With HISS, we obtain for Ca2Pd3Zn [R-3m] a density of states N(E) averaged over approximately E$_{F}$ ± 0.4 eV of 0.261 states/eV per atom.
With HISS, we obtain for a neutral interstitial nitrogen atom in orthorhombic InCa$_{5}$Si$_{2}$ [Fmmm] (periodic cell with 32 atoms) a density of states N(E) averaged over approximately E$_{F}$ ± 0.4 eV of 0.402 states/eV per atom.
Calculations on a cobalt atom occupying a nickel lattice site in cubic NiPd$_{7}$ [Fm-3m] (1-in-4 replacement) with r2SCAN meta-GGA yield a density of states N(E) averaged over approximately E$_{F}$ ± 0.4 eV of 1.193 states/eV per atom, a spin polarization around the Fermi energy of -45.34 % and a largest local spin magnetic moment μ$_{spin}$ of 2.311 μB.
Calculations on monoclinic ScY$_{5}$As$_{3}$Te$_{3}$ [Cm] with r2SCAN meta-GGA yield a density of states N(E) averaged over approximately E$_{F}$ ± 0.4 eV of 0.391 states/eV per atom and a mixing enthalpy with respect to R-3m Sc$_{2}$AsTe and R-3m Y$_{2}$AsTe of 8.278 meV atom⁻¹.
With HSEsol, we obtain for an antimony atom occupying an aluminum lattice site (site 1 of 2) in D022 Al$_{3}$Ta (1-in-27 replacement) a density of states N(E) averaged over approximately E$_{F}$ ± 0.4 eV of 0.193 states/eV per atom.
Calculations on orthorhombic ZnLa$_{3}$O [Imma] with DFT (PBEsol) yield a density of states N(E) averaged over approximately E$_{F}$ ± 0.4 eV of 0.742 states/eV per atom.
Calculations on monoclinic Ga$_{3}$V$_{4}$Ta$_{4}$Ge [P2/m] with r²SCAN+SOC yield a density of states N(E) averaged over approximately E$_{F}$ ± 0.4 eV of 0.666 states/eV per atom and a mixing enthalpy with respect to Imma TaVGa and Imma TaVGe of -11.41 meV atom⁻¹.
Calculations on trigonal V$_{2}$TiHf$_{2}$S$_{10}$ [P-3m1] with MVS yield a density of states N(E) averaged over approximately E$_{F}$ ± 0.4 eV of 0.312 states/eV per atom, a spin polarization around the Fermi energy of 83.36 % and a largest local spin magnetic moment μ$_{spin}$ of 1.211 μB.
With HSE06 hybrid DFT, we obtain for a tin atom occupying a gallium lattice site in tetragonal GaCoRhNb [I-4m2] (x_Sn = 12.5%) a density of states N(E) averaged over approximately E$_{F}$ ± 0.4 eV of 0.376 states/eV per atom.
With HSE06 hybrid DFT, we obtain for BaPd6Si4 [P-6m2] a density of states N(E) averaged over approximately E$_{F}$ ± 0.4 eV of 0.319 states/eV per atom.
With r²SCAN+SOC, we obtain for a neutral titanium vacancy (site 2 of 4) in tetragonal In$_{2}$ZnTi$_{9}$ [P4/mmm] (periodic cell with 24 atoms) a density of states N(E) averaged over approximately E$_{F}$ ± 0.4 eV of 1.228 states/eV per atom.
With HISS, we obtain for monoclinic Ga$_{4}$YLaCa$_{2}$Si$_{2}$Ge$_{2}$ [C2/m] a density of states N(E) averaged over approximately E$_{F}$ ± 0.4 eV of 0.287 states/eV per atom and a mixing enthalpy with respect to C2/m Ca$_{2}$LaYGa$_{4}$Si$_{4}$ and C2/m Ca$_{2}$LaYGa$_{4}$Ge$_{4}$ of 4.154 meV atom⁻¹.